First-principles data

RPBE ΔSCF on r2SCAN+rVV10 geometries run on clean NiSi(010) (Pnma setting, b the shortest axis), surface Ni atom (bonded to 5 Si, and to Cl of the adsorbate; level with the adsorbate-free surface's top heavy atom) beside reacted MoCl5 (split into Cl4Mo (on Ni and Si) and Cl (on Si)), coverage 0.89 × 10¹⁴ cm⁻² (remark: its lab check passed, but had no case like this; the thin slab distorts; the surface is metastable, as it has a lower form; other products may be lower) finished: core-level Ni 2p3/2 binding-energy shift (relative to the substrate's own line) = -1.16 eV